First-principles data

YScGe₂ (space group Pmc2₁) | PET-OMAD-S (machine-learned potential) | formation energy per atom: -0.91 eV atom⁻¹
Al₂SiSe (space group I-42d) | r2SCAN+D3(BJ) (remark: doubtful: it includes the strain energy of another functional's geometry) | formation energy per atom: -0.34 eV atom⁻¹